| Crystal | System | Functional | Remark | Result |
|---|---|---|---|---|
| 4H-SiC | Nb dopant on a Si site (NbSi), 4H polytype, quasi-cubic (k) Si site, neutral, 1 unpaired electron | DFT-HSE06 | rough, as its electronic state depends on the k-points | shortest Nb–C interatomic distance 2.00 angstrom; interatomic distance r_Nb–C (2nd nearest C) 2.02 angstrom; separation between niobium and its 3rd closest neighbouring carbon atom 2.07 angstrom; d(Nb–C) for the 4th nearest C atom 2.12 angstrom |
| interstitial Li in amorphous Ru70Ta30 | relaxed from the largest voids, mean over sites | RPBE on r2SCAN geometries | not checked against measurements; a learned potential made the glass | solution energy with respect to elemental bulk Li 0.41 eV; dissolution energy at the saddle point of the lowest-barrier hop, relative to bulk Li 1.55 eV |